First-principles data

Mo (space group Im-3m), Ir on Mo's site at the 1/2⟨111⟩ edge dislocation, Burgers vector 1/2⟨111⟩, line along ⟨112⟩, glide plane (110), one defect per 7.7 Å of line / PBEsol / Ir nearest-neighbour distance at the dislocation core 2.5 Å / Löwdin charge on Ir at the dislocation core 0.25 e / distance r from the core center, most stable site 0.7 Å / ΔV/V (Voronoi) of its most favorable site in the clean core -3.3 %
iridium interstitial in hydrogenated SiCN glass, 39 at.% hydrogen, defect charge -1, energetically preferred site of each cell, arithmetic mean over cells / r2SCAN (remark: this method missed its lab check; the glass is a bond-switching model) / shortest interatomic distance from Ir 1.58 Å
Ir atom dissolved interstitially in amorphous HfSiO4, defect charge +3, energetically preferred site of each cell, arithmetic mean over cells / r2SCAN (remark: this method missed its lab check; a learned potential made the glass) / shortest interatomic distance from Ir 1.95 Å